Computed values

HSE06 hybrid DFT run on Ba3Co(CN)3 (space group P63/m), (0001) surface, ending in Ba3Co(CN)3 over Ba3Co(CN)3, from the bulk band edges finished: ionization energy = 2.3 eV
r2SCAN+U run on low-temperature tetragonal La2NiO4, (112) slab, O termination above half a layer of O, 2 Ni, 2 O and LaO, from the bulk band edges finished: ionization energy = 4.5 eV